Computed values

ordered Mg0.5Cd0.5S0.5Se0.5 (R3m, #160), -0.75% uniaxial strain along [0001] by HSE06 -> lattice constant a 4.190 Å, unit-cell parameter c 40.63 Å, theoretical density 3.996 g/cc, mean nearest-neighbor separation 2.525 Å, shortest Mg–neighbor distance in the first coordination shell 2.442 Å, d_max from Mg to its first coordination shell 2.568 Å
Ru3Ir2Cu2 (R-3m) by MACE-MPA-0 (machine-learned potential) -> formation energy 0.15 eV atom⁻¹
K2NaUBr6 (Fm-3m, #225) by PBEsol (remark: doubtful: the gap is so narrow that the bands may be inverted) -> harmonic mean of the directional hole effective masses 6.513 m_0
ScSb3Se4Te2, sheet, +1% uniaxial strain in its plane, at right angles to a shortest lattice vector by LAK -> electron band mass 0.22 m_0